Simulation summary

cubic Ir [Fm-3m], Al_Ir-N_i pair, 108-site supercell, pair separation 4.22 Å, 1 common host neighbor, N coordinated by 4 Ir
functional: DFT-r2SCAN
closest N-Ir contact: 1.91 Å